[r²SCAN] YNiZnSi2 [I-4m2, No. 119], neutral Ni-site vacancy (V_Ni), 25-atom host supercell, chemical potentials taken from the elemental phases: defect formation energy = 1.80 eV
[HSE06+D3(BJ)] HfPt2S2Se4 [P3m1, No. 156], neutral Se-site vacancy (V_Se) (site 3 of 4), 36-atom host supercell, chemical potentials taken from the elemental phases (remark: doubtful: it includes the strain energy of another functional's geometry): defect formation energy = 2.54 eV
[AM05] Ca4Sb2S [I-42d, No. 122], neutral S-site vacancy (V_S), 28-atom host supercell, chemical potentials taken from the elemental phases (remark: doubtful: it includes the strain energy of another functional's geometry): defect formation energy = 4.51 eV
[GGA-PBEsol] AgCu2SbS4 [I-42m, No. 121], neutral Ag-site vacancy (V_Ag), 32-atom host supercell, chemical potentials taken from the elemental phases: defect formation energy = 0.52 eV
[PET-OMat-S (machine-learned potential)] Ta3Nb2N5 [P-6m2], neutral N interstitial, 40-atom cell, from the pure elements: defect formation energy = 4.11 eV
[GGA-PBEsol] Sr2YAgSe4 [P2/m, No. 10], neutral Y-site vacancy (V_Y), 32-atom host supercell, chemical potentials taken from the elemental phases (remark: doubtful): defect formation energy = 6.89 eV
[MACE-MPA-0 (machine-learned potential)] InGa5AsSb5 [P2, No. 3], neutral As antisite on the Sb site (As_Sb) (site 2 of 3), 24-atom host supercell, chemical potentials taken from the elemental phases: defect formation energy = -0.15 eV
[LDA] TlMnVCl6 [P312, No. 149], neutral Cl-site vacancy (v_Cl), 27-atom host supercell, chemical potentials taken from the elemental phases (remark: doubtful: it includes the strain energy of another functional's geometry): defect formation energy = 3.06 eV
[r²SCAN] Zn7S6Se [R3m, No. 160], neutral S-site vacancy (V_S) (site 6 of 6), 42-atom host supercell, chemical potentials taken from the elemental phases: defect formation energy = 4.08 eV
[PET-OMat-S (machine-learned potential)] W3Mo [Fm-3m], neutral W vacancy (next to 8 W), 32-atom cell, Mo-rich: defect formation energy = 3.39 eV
[mBEEF] Y2VIr3 [R-3m, No. 166], neutral Ir-site vacancy (v_Ir), 24-atom host supercell, chemical potentials taken from the elemental phases (remark: doubtful: it includes the strain energy of another functional's geometry): defect formation energy = 3.45 eV
[OFR2] HfPt5Al [P4/mmm, No. 123], neutral Al self-interstitial (Al_i), 28-atom host supercell, chemical potentials taken from the elemental phases (remark: doubtful: it includes the strain energy of another functional's geometry): defect formation energy = -2.22 eV
[r2SCAN+D3(BJ)] Hf2ZrSnSe8 [P2/m, No. 10], neutral Se-site vacancy (V_Se) (site 4 of 4), 24-atom host supercell, chemical potentials taken from the elemental phases: defect formation energy = 4.18 eV
[r2SCAN+D3(BJ)-ATM] Sr2AlBiO6 [P21/c], neutral O vacancy (site 2 of 3), 40-atom cell, from the pure elements (remark: doubtful: it includes the strain energy of another functional's geometry): defect formation energy = 2.23 eV
[GGA-PBEsol] SrCaNI [P-6m2, No. 187], neutral N-site vacancy (V_N), 32-atom host supercell, chemical potentials taken from the elemental phases (remark: doubtful): defect formation energy = 3.07 eV
[GGA-PBEsol] Ni3CuAl4 [Im-3m, No. 229], neutral Al antisite on the Cu site (Al_Cu), 32-atom host supercell, chemical potentials taken from the elemental phases: defect formation energy = 1.10 eV
[GGA-PBEsol] Sr3Ag2Fe2O5S2 [I4/mmm, No. 139], neutral O-site vacancy (V_O) (site 2 of 2), 28-atom host supercell, chemical potentials taken from the elemental phases (remark: not the ground state): defect formation energy = 3.83 eV
[MACE-MPA-0 (machine-learned potential)] Ag2Cu3Al2 [R3m, No. 160], neutral Cu-site vacancy (V_Cu) (next to 6 Al and 6 Cu), 28-atom host supercell, chemical potentials taken from the elemental phases: defect formation energy = 0.77 eV
[r2SCAN+rVV10] LaRhAl11 [P-1, No. 2], neutral La antisite on the Al site (La_Al) (next to 12 Al, 1 La and 1 Rh), 26-atom host supercell, chemical potentials taken from the elemental phases (remark: doubtful: it includes the strain energy of another functional's geometry): defect formation energy = 0.50 eV
[MACE-MPA-0 (machine-learned potential)] Pt2SnBi [P-6m2], neutral Bi-on-Pt antisite, 32-atom cell, from the pure elements: defect formation energy = 2.32 eV
[r2SCAN+D3(BJ)] Cs2SnSb2 [C2/c, No. 15], neutral Sb-site vacancy (V_Sb), 30-atom host supercell, chemical potentials taken from the elemental phases (remark: doubtful: it includes the strain energy of another functional's geometry): defect formation energy = 1.25 eV
[GGA-PBEsol] CaMg6Y [P4/mmm, No. 123], neutral Y antisite on the Ca site (Y_Ca), 32-atom host supercell, chemical potentials taken from the elemental phases: defect formation energy = -0.08 eV
[r2SCAN+D3(BJ)] MgSc3Pt2 [Pmc21], neutral Pt vacancy (next to 4 Mg and 5 Sc), 24-atom cell, from the pure elements: defect formation energy = 3.43 eV
[HSE] SnGe4 [Cm, No. 8], neutral Ge-site vacancy (V_Ge) (site 8 of 8), 30-atom supercell, Ge-rich conditions (remark: doubtful: it includes the strain energy of another functional's geometry): defect formation energy = 2.38 eV